* InBi (P4/nmm), S substituting for Bi, 1 in 16: LDA (remark: doubtful: it includes the strain energy of another functional's geometry) ΔE_sub -0.69 eV
* CsYHgSe3(110) slab (Cmcm), d_slab = 12.2 Å: r2SCAN IP 5.37 eV
* Mg4Zn3O7 (R3m): MACE-MPA-0 (machine-learned potential) elastic stiffness constant C44 66.27 GPa, polycrystalline Poisson's ratio ν (Hill average) 0.283
* gallium selenide (GaSe) (Fm-3m): AM05 (remark: doubtful) electronic density of states near the Fermi level (within about 0.4 eV) 0.361 states/eV per atom
* Ca3Pd2Au7 (C2/m), Zr dopant on a Ca site (20-fold site), 1-in-9 replacement: r2SCAN ΔE_sub 1.93 eV
* MgGaAlSe2Te2 (C2): PBEsol Debye temperature derived from elastic moduli 213.0 K
* Ca3Zn2Cd2 (Immm): PET-MAD-S 1.6 (machine-learned potential) polycrystalline transverse sound velocity 1.987 km/s, Debye temperature derived from elastic moduli 223.1 K
* BaCoGa6 (P4/mmm): WC electronic density of states near the Fermi level (within about 0.4 eV) 0.505 states/eV per atom
* TiW2NbO8 (Pmm2), Sc dopant on a W site (site 2 of 2), 1-in-4 replacement: PBEsol electronic density of states near the Fermi level (within about 0.4 eV) 0.383 states/eV per atom
* Sr2PtNiO6 (R-3), neutral O vacancy, cell size N_atoms = 40: HSE06 calculated widest band gap in the vicinity of the Fermi level 0.614 eV, calculated HOMO-LUMO energy gap ΔE_HL 0.614 eV
* dititanium carbide (Ti2C), (100) slab, thickness ≈ 10 Å: r2SCAN E_vac − E_F 2.61 eV
* Hf5ScRu4Ni2 (I4/mmm): MACE-MPA-0 (machine-learned potential) enthalpy of formation -0.67 eV per atom
* BaMg2S3(010) slab (Immm), d_slab = 12.9 Å: HSEsol calculated electronic band gap 2.71 eV
* In2Al3P2As3 (Cm), neutral P vacancy (next to 2 Al and 2 In), 30-atom cell: DD-RSH-CAM largest atomic spin magnetic moment 0.162 Bohr magnetons
* Ca3VN3(001) slab (Cmcm), d_slab = 7.5 Å: HISS calculated electronic band gap 0.95 eV
* CsRbSr2Sb2 (P4mm): r2SCAN+D4 cell volume per atom 46.8 Å3/atom
* Ag2Ga2GeO6 (C2/m): PBEsol cell volume per atom 12.7 Å3/atom
* Ac2MnNiO6 (C2/m), neutral Ni vacancy, 40 atoms per supercell, pure elements as reference: PBEsol E_form 1.90 eV
* HfS2Br2 (C2/m): rev-vdW-DF2 (remark: without LO-TO splitting) ω_max(Γ) 511 1/cm
* AgAl (P3m1), Zn dopant on an Al site (site 1 of 3), dopant: Zn, 8.33%: r2SCAN electronic density of states near the Fermi level (within about 0.4 eV) 0.288 states/eV per atom
* BaCuCrTe3 (P21/m): PBEsol enthalpy of formation -0.64 eV per atom
* NiSbAs (Pmn21): LDA lowest q = 0 optical phonon frequency ν_opt (minus sign if imaginary) 97.59 1/cm
* YbMgGe (Pnma), neutral H interstitial, 24-atom cell: r2SCAN (remark: doubtful) electronic density of states near the Fermi level (within about 0.4 eV) 4.858 states/eV per atom
* Mg2In3 (R-3m): PET-MAD-S 1.6 (machine-learned potential) enthalpy of formation -0.09 eV per atom
* Ta2NbGa2(100) slab (P4/mbm), d_slab = 13.7 Å: LDA electronic density of states near the Fermi level (within about 0.2 eV) 0.623 states/eV per atom
* TaRh2Zn (I4/mmm): HSE06 electronic density of states near the Fermi level (within about 0.4 eV) 0.242 states/eV per atom
* Li3HTeO4 (P21/m), Cu dopant on a Li site (site 1 of 2), 1-in-12 replacement: r2SCAN+D3(BJ) ΔE_sub 3.50 eV
* MgScPt, (001) slab, thickness: approx. 8 Å, indexing: ordered cell, substitution: Hf for outermost Sc: PBEsol electronic density of states near the Fermi level (within about 0.2 eV) 0.813 states/eV per atom
* MgLaAg2 (P63/mmc), Cd substituting for Ag, 1 in 16: r2SCAN ΔE_sub -0.04 eV
* Al6P5As (C222), Ge dopant on an Al site (next to 4 P), dopant: Ge, 8.33%: r2SCAN cell parameter a 5.534 Å, lattice parameter b 16.43 Å, lattice parameter c 5.529 Å, average distance from the dopant site to its 4 nearest neighbors 2.409 Å, change in cell volume per atom 0.101 %
* CrRh3, (100) slab, ca. 8 Å thick, outermost chromium exchanged for gallium: PBEsol E_vac − E_F 4.87 eV
* La2Cu2O5 (Pbam), Mo substituting for La, 1 in 8: PBEsol electronic density of states near the Fermi level (within about 0.4 eV) 0.249 states/eV per atom